gaseous SnCl3
functional: ωB97X-D3(BJ)
permanent electric dipole moment (μ): 2.12 D

a-In-Ga-O (cation ratio In:Ga = 1:1), O atom (bonded to 2 In and 1 Ga; 3.68 Å from the defect) at interstitial H (charge +1; as a hydroxyl; nearest metals In at 2.7 Å, In at 2.7 Å, In at 2.7 Å, Ga at 3.0 Å and In at 3.3 Å)
functional: r2SCAN meta-GGA
remark: not checked against measurements; a learned potential made the glass; without the cell's charged background, about 0.2 eV higher per unit of positive charge; with the core hole its sign may differ
initial-state O 1s core-level shift (CLS) from the mean O binding energy in the defect-free film: -0.23 eV
initial-state oxygen 1s core-electron binding energy minus that of the same atom without the defect: -0.01 eV

atomic Br adsorbed on fluorinated monoclinic HfO2(-111), with 18.3 F per nm², coverage of 0.76 nm⁻²
functional: ωB97M-V//r²SCAN+rVV10
remark: not checked against measurements; the surface is metastable, as it has a lower form; a bond of the surface opens
adsorption energy (negative if bound): -0.31 eV
E(adsorbate/surface) − E(surface) − ½E(Br2): 0.71 eV

a-InGaZnO (In:Ga:Zn = 1:3:6), O atom (neighbours Ga at 1.88 Å (which has 4 O), Zn at 2.03 Å (4 O), Zn at 2.04 Å (4 O), Zn at 2.08 Å (3 O); 2.91 Å from the defect) at interstitial H (charge -1; as H on metal; nearest metals Zn at 1.7 Å, Zn at 1.7 Å, Zn at 2.9 Å, Ga at 3.0 Å and Zn at 3.3 Å)
functional: r²SCAN ΔSCF
remark: not checked against measurements; a learned potential made the glass; usually not the lowest form at this charge; includes a lasting rearrangement of the glass; without the cell's charged background, about 0.2 eV higher per unit of positive charge
ΔBE(O 1s) relative to the O mean in the defect-free film: 0.74 eV

hydroxylated bixbyite In2O3(111) with 3.4 bridging OH/nm², reaction O-H* + O-GaMe2* → (O)2GaMe* + CH4 (later ligand exchange; following O-H* + GaMe3 → O-GaMe2* + CH4; the grafted Ga is bonded to one O and one OH of the surface), 1.78 nm² surface cell
functional: RPBE//r²SCAN+rVV10
remark: r2SCAN+rVV10 missed its lab check on barriers; a lower path may exist; may be largely strain
barrier height: 1.39 eV
E_a,rev (from adsorbed products): 0.83 eV

reaction Pt(CH3)(Cp)* → Pt(Cp)* + CH3* on Si-terminated PtSi(011) (axes b < a < c)
functional: harmonic transition-state theory on rev-vdW-DF2
remark: this method missed its lab check on barriers; the saddle is mainly another motion than the bond's breaking
log10 of the backward rate constant in site⁻¹ s⁻¹ at 300 °C and unit coverages: -1.0

amorphous InGaZnO4 of low density (4.75 g/cm³), Zn atom (bonded to 4 O at 1.90 to 2.17 Å), defect-free, quenched sample 2
functional: r²SCAN with semicore states
remark: such values missed their lab check; a learned potential made the glass
⁶⁷Zn C_Q: 24.1 MHz

MoOCl4(ads) → MoOCl3(ads) + Cl(ads) on Mo(321) at an O precoverage of 10.8 nm⁻², surface cell area 1.11 nm²
functional: rev-vdW-DF2
remark: the barrier may be too high, as the path starts above the reactants' lowest state; the layer rearranges into a higher form than its reference, and a lower one may exist
length of the breaking Mo-Cl bond in the transition state: 3.05 Å
imaginary frequency of the transition state (magnitude, rigid slab): 101 1/cm
net charge on the adsorbate at the saddle point (Bader partitioning): -1.76 e
ΔE_ZPE‡ for the forward reaction: -0.01 eV